Computed values

Within transition-state theory on ωB97M-V//r²SCAN+rVV10, the reaction SiH3Cl → SiH3* + Cl* on dehydrated amorphous SiO2 with 1.4 free OH groups per nm² and strained, exposed Si atoms (1.45 nm² surface unit cell, gas-phase pressure of 10 Pa) (remark: r2SCAN+rVV10 missed its lab check on sticking probabilities; one patch of a glass that a learned potential made; the slab has a lower form) is found to have an Arrhenius activation energy of the reaction from the adsorbed state at 250 °C of 0.67 eV, a common logarithm of the forward reaction rate coefficient (per second, from the adsorbed state) at 250 °C of 5.4, a lg(k_rev/s⁻¹), T = 250 °C of -17.3 and a base-10 logarithm of the reactive sticking coefficient, 250 °C of -6.3.
Within transition-state theory on r²SCAN+rVV10, the reaction N-H* + Hf(NEtMe)4 → N-Hf(NEtMe)3* + HNEtMe (Hf(NEtMe)4 = tetrakis(ethylmethylamido)hafnium) at a full inhibitor layer of butanal (bound by butanal → C4H8O*; 0.9 per nm²) on a-Si3N4 with 4.3 NH2/nm² and 4.3 NH/nm² (1.16 nm² surface unit cell, gas-phase pressure of 10 Pa) (remark: not checked against measurements; crowded by its periodic images; its edge-sharing tetrahedra may be unusually reactive; one patch of a glass that a learned potential made; the slab has a lower form; with estimated vibrations) is found to have an Arrhenius activation energy of the reaction from the adsorbed state at 250 °C of 0.53 eV, a lg(A/s⁻¹) for the forward reaction of the adsorbed reactant, T = 250 °C of 11.1 and a common logarithm of the forward reaction rate coefficient (per second, from the adsorbed state) at 250 °C of 6.0.